Relaxed structures from a DFT study of Sn on Au's site at the 1/2⟨110⟩ 60° dislocation in Au (Fm-3m)

They can include metastable forms and reference structures, such as a clean host or a free molecule. Learned potentials proposed many of the starting structures, and made any amorphous part.

The defect in the dipole's cell (Au629Sn), relaxed in PBEsol with the first 429 atoms held:
630
Lattice="43.9403 0 -0.7218 1.2405 28.2963 0.7132 0 0 8.6613" pbc="T T T"
Au 20.598 1.246 -0.286
Au 27.482 3.318 -0.309
Au 32.586 3.256 -0.284
Au 22.343 3.484 -0.265
Au 42.462 10.467 -0.264
Au 44.093 12.923 -0.321
Au 37.706 3.279 -0.156
Au 29.203 5.614 -0.243
Au 34.266 5.583 -0.192
Au 24.117 5.735 -0.234
Au 30.933 7.942 -0.177
Au 25.957 8.037 -0.189
Au 40.888 8.031 -0.162
Au 41.219 1.049 -0.068
Au 39.33 5.637 -0.109
Au 35.922 7.942 -0.146
Au 42.842 3.41 -0.025
Au 21.354 15.452 0.074
Au 19.93 20.302 0.224
Au 3.418 10.666 0.269
Au 1.867 8.208 0.388
Au 1.799 15.387 0.369
Au 20.11 27.293 0.397
Au 0.494 5.775 0.713
Au 44.384 24.811 0.692
Au 2.457 1.239 0.805
Au 4.097 3.591 0.917
Au 23.183 1.144 1.118
Au 7.662 1.351 1.085
Au 30.035 3.273 1.136
Au 18.012 1.334 1.193
Au 12.848 1.4 1.218
Au 35.143 3.259 1.212
Au 24.919 3.391 1.15
Au 19.751 3.582 1.217
Au 31.735 5.588 1.218
Au 26.666 5.664 1.198
Au 21.545 5.822 1.233
Au 5.761 5.899 1.224
Au 43.357 8.107 1.224
Au 40.011 10.398 1.245
Au 41.647 12.837 1.196
Au 43.294 15.285 1.17
Au 38.634 0.983 1.28
Au 9.334 3.659 1.262
Au 14.542 3.7 1.284
Au 36.798 5.597 1.295
Au 16.305 5.97 1.303
Au 33.429 7.931 1.283
Au 28.44 7.978 1.257
Au 38.409 7.977 1.301
Au 23.492 8.119 1.263
Au 18.646 8.322 1.307
Au 25.274 10.454 1.323
Au 43.805 1.14 1.448
Au 40.27 3.332 1.357
Au 41.872 5.698 1.374
Au 11.007 5.981 1.366
Au 9.122 8.33 1.445
Au 13.89 8.419 1.369
Au 20.42 10.669 1.357
Au 15.572 10.831 1.417
Au 22.11 13.006 1.426
Au 10.721 10.801 1.496
Au 12.356 13.234 1.533
Au 17.24 13.196 1.471
Au 18.917 15.545 1.533
Au 4.005 22.616 1.545
Au 2.067 27.171 1.468
Au 5.866 10.718 1.619
Au 7.485 13.149 1.627
Au 9.132 15.587 1.625
Au 14.023 15.634 1.564
Au 20.619 17.889 1.6
Au 10.79 18.008 1.618
Au 15.715 18.008 1.606
Au 7.477 20.34 1.625
Au 12.456 20.394 1.639
Au 9.081 22.722 1.625
Au 5.604 24.982 1.56
Au 7.237 27.334 1.633
Au 4.296 8.295 1.67
Au 4.246 15.476 1.737
Au 5.88 17.917 1.686
Au 2.531 20.204 1.712
Au 17.445 20.357 1.665
Au 14.144 22.739 1.703
Au 19.211 22.674 1.725
Au 10.732 25.063 1.705
Au 0.971 10.565 1.813
Au 2.598 13.026 1.765
Au 0.98 17.745 1.847
Au 20.953 24.951 1.775
Au 15.841 25.058 1.786
Au 22.688 27.201 1.808
Au 12.407 27.382 1.825
Au 17.54 27.356 1.858
Au 43.414 27.073 2.108
Au 1.488 3.501 2.22
Au 3.093 5.848 2.314
Au 5.052 1.319 2.366
Au 20.598 1.246 2.601
Au 10.262 1.38 2.627
Au 27.482 3.318 2.578
Au 32.586 3.256 2.603
Au 22.343 3.484 2.622
Au 6.723 3.623 2.591
Au 29.203 5.614 2.644
Au 42.462 10.467 2.623
Au 44.093 12.923 2.566
Au 44.024 20.101 2.555
Au 15.429 1.388 2.66
Au 37.706 3.279 2.731
Au 11.938 3.695 2.737
Au 17.148 3.66 2.698
Au 34.266 5.583 2.695
Au 24.117 5.735 2.653
Au 18.942 5.908 2.709
Au 30.933 7.942 2.711
Au 35.922 7.942 2.741
Au 25.957 8.037 2.698
Au 40.888 8.031 2.725
Au 21.054 8.219 2.725
Au 41.219 1.049 2.819
Au 39.33 5.637 2.779
Au 8.383 5.939 2.796
Au 13.651 5.997 2.784
Au 11.514 8.386 2.846
Au 16.263 8.397 2.781
Au 22.843 10.556 2.78
Au 17.998 10.77 2.828
Au 42.842 3.41 2.863
Au 13.146 10.839 2.897
Au 19.678 13.114 2.891
Au 14.798 13.238 2.943
Au 1.439 22.538 2.922
Au 3.031 24.902 2.941
Au 6.713 8.3 2.967
Au 8.297 10.752 2.992
Au 9.92 13.196 3.019
Au 21.354 15.452 2.961
Au 11.576 15.624 3.033
Au 16.472 15.608 2.99
Au 18.173 17.963 3.049
Au 6.548 22.679 3.028
Au 4.653 27.264 2.984
Au 5.044 13.1 3.134
Au 6.69 15.538 3.118
Au 8.333 17.971 3.086
Au 13.252 18.023 3.052
Au 4.998 20.283 3.091
Au 19.93 20.302 3.111
Au 9.963 20.378 3.069
Au 14.952 20.387 3.098
Au 11.613 22.74 3.112
Au 8.168 25.039 3.072
Au 3.418 10.666 3.156
Au 3.428 17.845 3.199
Au 16.676 22.719 3.165
Au 18.393 25.019 3.232
Au 13.289 25.069 3.204
Au 9.827 27.364 3.191
Au 1.867 8.208 3.275
Au 1.799 15.387 3.256
Au 20.11 27.293 3.284
Au 14.975 27.384 3.3
Au 0.494 5.775 3.6
Au 44.384 24.811 3.579
Au 2.457 1.239 3.692
Au 4.097 3.591 3.804
Au 23.183 1.144 4.005
Au 7.662 1.351 3.972
Au 30.035 3.273 4.023
Au 24.919 3.391 4.037
Au 18.012 1.334 4.08
Au 12.848 1.4 4.105
Au 35.143 3.259 4.099
Au 19.751 3.582 4.104
Au 9.334 3.659 4.149
Au 31.735 5.588 4.105
Au 26.666 5.664 4.085
Au 21.545 5.822 4.12
Au 5.761 5.899 4.111
Au 28.44 7.978 4.144
Au 43.357 8.107 4.111
Au 40.011 10.398 4.132
Au 41.647 12.837 4.083
Au 43.294 15.285 4.057
Au 38.634 0.983 4.167
Au 40.27 3.332 4.244
Au 14.542 3.7 4.171
Au 36.798 5.597 4.182
Au 16.305 5.97 4.191
Au 33.429 7.931 4.17
Au 38.409 7.977 4.188
Au 23.492 8.119 4.15
Au 18.646 8.322 4.194
Au 25.274 10.454 4.21
Au 20.42 10.669 4.245
Au 43.805 1.14 4.335
Au 41.872 5.698 4.261
Au 11.007 5.981 4.253
Au 9.122 8.33 4.332
Au 13.89 8.419 4.257
Au 15.572 10.831 4.304
Au 22.11 13.006 4.313
Au 10.721 10.801 4.383
Au 12.356 13.234 4.42
Au 17.24 13.196 4.358
Au 18.917 15.545 4.42
Au 4.005 22.616 4.433
Au 5.604 24.982 4.447
Au 2.067 27.171 4.355
Au 5.866 10.718 4.506
Au 7.485 13.149 4.514
Au 9.132 15.587 4.512
Au 14.023 15.634 4.451
Au 20.619 17.889 4.487
Au 10.79 18.008 4.505
Au 15.715 18.008 4.493
Au 7.477 20.34 4.512
Au 12.456 20.394 4.526
Au 9.081 22.722 4.512
Au 7.237 27.334 4.52
Au 4.296 8.295 4.557
Au 4.246 15.476 4.624
Au 5.88 17.917 4.573
Au 2.531 20.204 4.599
Au 17.445 20.357 4.552
Au 14.144 22.739 4.59
Au 19.211 22.674 4.612
Au 10.732 25.063 4.592
Au 0.971 10.565 4.7
Au 2.598 13.026 4.652
Au 0.98 17.745 4.734
Au 20.953 24.951 4.662
Au 15.841 25.058 4.673
Au 22.688 27.201 4.695
Au 12.407 27.382 4.712
Au 17.54 27.356 4.746
Au 43.414 27.073 4.996
Au 1.488 3.501 5.107
Au 3.093 5.848 5.201
Au 5.052 1.319 5.253
Au 44.024 20.101 5.442
Au 20.598 1.246 5.488
Au 10.262 1.38 5.514
Au 15.429 1.388 5.547
Au 27.482 3.318 5.465
Au 32.586 3.256 5.49
Au 22.343 3.484 5.51
Au 6.723 3.623 5.478
Au 29.203 5.614 5.531
Au 24.117 5.735 5.54
Au 42.462 10.467 5.51
Au 44.093 12.923 5.453
Au 37.706 3.279 5.618
Au 11.938 3.695 5.624
Au 17.148 3.66 5.586
Au 34.266 5.583 5.582
Au 18.942 5.908 5.596
Au 30.933 7.942 5.598
Au 35.922 7.942 5.628
Au 25.957 8.037 5.586
Au 40.888 8.031 5.612
Au 21.054 8.219 5.612
Au 41.219 1.049 5.706
Au 39.33 5.637 5.666
Au 8.383 5.94 5.683
Au 13.651 5.997 5.671
Au 11.514 8.386 5.733
Au 16.263 8.397 5.668
Au 22.843 10.556 5.667
Au 17.998 10.77 5.715
Au 42.842 3.41 5.75
Au 13.145 10.839 5.784
Au 19.678 13.114 5.778
Au 14.798 13.238 5.83
Au 21.354 15.452 5.848
Au 1.439 22.538 5.809
Au 3.031 24.902 5.828
Au 6.713 8.3 5.855
Au 8.297 10.752 5.879
Au 9.92 13.196 5.906
Au 11.576 15.624 5.92
Au 16.472 15.608 5.877
Au 13.252 18.023 5.939
Au 18.173 17.963 5.936
Au 6.548 22.679 5.916
Au 4.653 27.264 5.871
Au 3.418 10.666 6.043
Au 5.044 13.1 6.021
Au 6.69 15.538 6.005
Au 8.333 17.971 5.973
Au 4.998 20.283 5.978
Au 19.93 20.302 5.998
Au 9.963 20.378 5.956
Au 14.952 20.387 5.985
Au 11.613 22.74 5.999
Au 8.168 25.039 5.959
Au 1.799 15.387 6.143
Au 3.428 17.845 6.086
Au 16.676 22.719 6.052
Au 18.393 25.019 6.119
Au 13.289 25.069 6.091
Au 9.827 27.364 6.078
Au 1.867 8.208 6.162
Au 20.11 27.293 6.171
Au 14.975 27.384 6.187
Au 0.494 5.775 6.487
Au 44.384 24.811 6.466
Au 2.457 1.239 6.579
Au 4.097 3.591 6.692
Au 23.183 1.144 6.893
Au 7.662 1.351 6.859
Au 30.035 3.273 6.91
Au 24.919 3.391 6.925
Au 43.294 15.285 6.944
Au 18.012 1.334 6.968
Au 12.848 1.4 6.992
Au 35.143 3.259 6.987
Au 19.751 3.582 6.991
Au 9.334 3.659 7.037
Au 31.735 5.588 6.992
Au 26.666 5.664 6.973
Au 21.545 5.822 7.007
Au 5.761 5.899 6.998
Au 28.44 7.978 7.031
Au 23.492 8.119 7.038
Au 43.357 8.107 6.999
Au 40.011 10.398 7.019
Au 41.647 12.837 6.971
Au 38.634 0.983 7.053
Au 40.27 3.332 7.131
Au 14.542 3.7 7.058
Au 36.798 5.597 7.069
Au 41.872 5.698 7.149
Au 11.007 5.981 7.14
Au 16.305 5.97 7.078
Au 33.429 7.931 7.057
Au 38.409 7.977 7.075
Au 18.646 8.322 7.081
Au 13.89 8.419 7.144
Au 25.274 10.454 7.098
Au 20.42 10.669 7.131
Au 43.805 1.14 7.223
Au 9.122 8.33 7.219
Au 15.572 10.831 7.191
Au 22.11 13.006 7.2
Au 17.24 13.196 7.245
Au 2.067 27.171 7.242
Au 10.721 10.801 7.27
Au 12.356 13.234 7.307
Au 18.917 15.545 7.307
Au 14.023 15.634 7.338
Au 4.005 22.616 7.32
Au 5.604 24.982 7.334
Au 4.296 8.295 7.444
Au 5.866 10.718 7.393
Au 7.485 13.149 7.402
Au 9.132 15.587 7.399
Au 20.619 17.889 7.374
Au 10.79 18.008 7.392
Au 15.715 18.008 7.38
Au 7.477 20.34 7.399
Au 12.456 20.394 7.413
Au 17.445 20.357 7.439
Au 9.081 22.722 7.399
Au 7.237 27.334 7.407
Au 2.598 13.026 7.539
Au 4.246 15.476 7.511
Au 5.88 17.917 7.461
Au 2.531 20.204 7.486
Au 14.144 22.739 7.477
Au 19.211 22.674 7.499
Au 20.953 24.951 7.549
Au 10.732 25.063 7.479
Au 0.971 10.565 7.586
Au 0.98 17.745 7.621
Au 15.841 25.058 7.56
Au 22.688 27.201 7.582
Au 12.407 27.382 7.599
Au 17.54 27.356 7.633
Au 43.414 27.073 7.883
Au 1.488 3.502 7.994
Au 5.052 1.319 8.14
Au 3.093 5.848 8.088
Au 44.024 20.101 8.33
Au 10.262 1.38 8.401
Au 15.429 1.388 8.434
Au 6.723 3.623 8.365
Au 11.938 3.695 8.511
Au 17.148 3.66 8.472
Au 18.942 5.908 8.483
Au 21.054 8.219 8.499
Au 8.383 5.939 8.569
Au 13.651 5.997 8.558
Au 11.514 8.386 8.62
Au 16.263 8.397 8.555
Au 22.843 10.556 8.554
Au 17.998 10.77 8.602
Au 6.713 8.3 8.741
Au 13.146 10.839 8.671
Au 19.678 13.114 8.665
Au 14.798 13.238 8.717
Au 1.439 22.538 8.695
Au 3.031 24.902 8.715
Au 8.297 10.752 8.766
Au 9.92 13.196 8.793
Au 11.576 15.624 8.807
Au 16.472 15.608 8.764
Au 13.252 18.023 8.826
Au 18.173 17.963 8.823
Au 9.963 20.378 8.843
Au 6.548 22.679 8.802
Au 8.168 25.039 8.846
Au 4.653 27.264 8.757
Au 5.044 13.1 8.908
Au 6.69 15.538 8.892
Au 8.333 17.971 8.86
Au 4.998 20.283 8.865
Au 14.952 20.387 8.872
Au 11.613 22.74 8.886
Au 16.676 22.719 8.939
Au 3.428 17.845 8.973
Au 18.393 25.019 9.006
Au 13.289 25.069 8.977
Au 9.827 27.364 8.965
Au 14.975 27.384 9.074
Au 30.897 0.945 -0.378
Au 25.761 1.051 -0.358
Au 36.044 0.958 -0.281
Au 37.559 10.345 -0.157
Au 39.204 12.779 -0.186
Au 40.85 15.215 -0.201
Au 42.474 17.647 -0.219
Au 32.637 10.299 -0.126
Au 27.719 10.374 -0.124
Au 29.42 12.724 -0.061
Au 34.318 12.688 -0.102
Au 35.979 15.115 -0.089
Au 37.606 17.568 -0.064
Au 24.54 12.892 -0.035
Au 31.098 15.084 -0.014
Au 26.216 15.225 0.037
Au 32.76 17.466 0.029
Au 39.19 20.026 -0.033
Au 27.895 17.562 0.099
Au 23.05 17.787 0.144
Au 34.399 19.921 0.086
Au 37.488 22.382 0.114
Au 29.606 19.936 0.158
Au 24.828 20.123 0.202
Au 26.91 22.431 0.223
Au 32.21 22.362 0.162
Au 33.937 24.632 0.184
Au 28.706 24.688 0.235
Au 21.755 22.606 0.272
Au 39.145 24.701 0.309
Au 23.524 24.861 0.304
Au 35.609 26.944 0.285
Au 30.437 26.95 0.264
Au 25.269 27.1 0.326
Au 40.818 27 0.543
Au 42.774 22.471 0.574
Au 33.465 0.942 1.09
Au 28.331 0.983 1.064
Au 30.174 10.323 1.319
Au 35.102 10.307 1.308
Au 36.764 12.727 1.305
Au 38.412 15.169 1.303
Au 40.032 17.602 1.314
Au 41.603 20.026 1.273
Au 31.869 12.688 1.364
Au 26.977 12.795 1.395
Au 33.543 15.072 1.399
Au 35.187 17.503 1.432
Au 28.657 15.142 1.458
Au 23.786 15.339 1.5
Au 30.327 17.499 1.511
Au 36.79 19.988 1.485
Au 25.474 17.672 1.568
Au 32.006 19.914 1.572
Au 27.229 20.019 1.629
Au 34.872 22.341 1.559
Au 29.545 22.373 1.63
Au 31.312 24.647 1.649
Au 36.536 24.664 1.649
Au 22.39 20.222 1.659
Au 40.109 22.424 1.664
Au 24.318 22.521 1.694
Au 26.11 24.764 1.712
Au 33.021 26.926 1.703
Au 27.852 27.012 1.735
Au 38.204 26.972 1.821
Au 41.772 24.728 1.983
Au 30.898 0.944 2.508
Au 25.76 1.052 2.529
Au 36.043 0.957 2.606
Au 37.559 10.345 2.73
Au 39.204 12.779 2.702
Au 40.85 15.215 2.686
Au 42.475 17.647 2.668
Au 32.637 10.301 2.761
Au 27.718 10.375 2.763
Au 29.421 12.727 2.825
Au 34.32 12.682 2.784
Au 35.981 15.112 2.798
Au 37.607 17.566 2.823
Au 24.541 12.893 2.852
Au 31.1 15.089 2.873
Au 26.219 15.228 2.924
Au 32.76 17.478 2.913
Au 39.198 20.026 2.852
Au 27.899 17.57 2.985
Au 23.051 17.787 3.032
Au 29.624 19.945 3.037
Au 34.395 19.927 2.966
Au 32.21 22.347 3.033
Au 37.494 22.384 3
Au 24.821 20.124 3.089
Au 26.914 22.435 3.108
Au 33.93 24.63 3.072
Au 28.707 24.682 3.119
Au 21.755 22.606 3.159
Au 39.147 24.702 3.196
Au 23.525 24.861 3.192
Au 35.605 26.942 3.172
Au 30.431 26.957 3.153
Au 25.269 27.1 3.213
Au 40.819 27 3.43
Au 42.775 22.471 3.462
Au 33.464 0.942 3.977
Au 28.331 0.983 3.954
Au 30.173 10.323 4.206
Au 35.102 10.307 4.197
Au 36.763 12.726 4.193
Au 38.413 15.168 4.192
Au 40.033 17.602 4.2
Au 41.603 20.026 4.163
Au 31.868 12.688 4.252
Au 26.977 12.795 4.282
Au 28.656 15.142 4.344
Au 33.544 15.069 4.277
Au 35.187 17.505 4.313
Au 23.785 15.339 4.387
Au 30.328 17.499 4.392
Au 32.009 19.911 4.437
Au 36.794 19.987 4.361
Au 34.877 22.342 4.438
Au 25.474 17.672 4.455
Au 27.231 20.017 4.503
Au 22.39 20.222 4.55
Au 29.548 22.372 4.52
Au 31.313 24.645 4.526
Au 36.538 24.665 4.534
Au 40.109 22.424 4.552
Au 24.319 22.521 4.581
Au 26.11 24.764 4.599
Au 33.019 26.927 4.591
Au 27.851 27.012 4.621
Au 38.206 26.972 4.707
Au 41.773 24.728 4.87
Au 30.897 0.945 5.396
Au 25.76 1.051 5.416
Au 36.043 0.958 5.493
Au 32.637 10.299 5.648
Au 37.559 10.345 5.618
Au 27.718 10.374 5.649
Au 39.204 12.778 5.589
Au 40.85 15.215 5.574
Au 42.475 17.647 5.556
Au 29.419 12.725 5.712
Au 34.319 12.687 5.671
Au 24.54 12.891 5.739
Au 35.978 15.114 5.684
Au 37.606 17.567 5.709
Au 39.191 20.026 5.74
Au 31.097 15.083 5.759
Au 26.216 15.224 5.81
Au 32.763 17.454 5.791
Au 34.405 19.921 5.842
Au 27.894 17.562 5.871
Au 23.05 17.787 5.919
Au 29.609 19.934 5.918
Au 32.228 22.361 5.905
Au 37.491 22.383 5.886
Au 24.829 20.122 5.974
Au 26.909 22.43 5.993
Au 21.755 22.606 6.046
Au 33.939 24.635 5.959
Au 28.705 24.687 6.003
Au 30.437 26.95 6.041
Au 39.148 24.702 6.082
Au 23.524 24.861 6.079
Au 35.607 26.944 6.06
Au 25.269 27.1 6.101
Au 42.773 22.471 6.349
Au 40.819 27 6.317
Au 28.331 0.981 6.84
Au 33.464 0.942 6.864
Au 41.6 20.026 7.049
Au 30.173 10.322 7.093
Au 35.101 10.309 7.084
Au 31.868 12.684 7.139
Au 36.763 12.727 7.08
Au 38.411 15.169 7.078
Au 40.031 17.602 7.088
Au 26.975 12.791 7.169
Au 28.651 15.132 7.233
Au 33.542 15.069 7.17
Au 35.187 17.505 7.201
Au 23.785 15.338 7.274
Au 30.321 17.486 7.282
Au 25.473 17.67 7.342
Sn 32.001 19.94 7.331
Au 36.789 19.99 7.253
Au 34.877 22.345 7.33
Au 27.229 20.015 7.396
Au 22.393 20.223 7.435
Au 29.515 22.381 7.406
Au 40.107 22.423 7.439
Au 31.314 24.635 7.416
Au 36.542 24.667 7.422
Au 24.319 22.52 7.468
Au 26.111 24.762 7.486
Au 33.02 26.926 7.478
Au 27.852 27.011 7.508
Au 38.208 26.973 7.595
Au 41.771 24.728 7.757
